First-principles data

According to r2SCAN+rVV10, a neutral missing rubidium atom (12-fold site) in tetragonal Rb₃NiO₂ (No. 92) (24-atom simulation cell) has a total magnetization of the cell of 5 μB and a largest on-site spin moment of 1.073 μB.

At the OFR2 level, a phosphorus atom occupying an oxygen lattice site (site 10 of 10) in orthorhombic BaTa₆O₁₆ (No. 38) (x_P = 3.12%) shows a total magnetization of the cell of 1 μB and a largest on-site spin moment of 0.365 μB.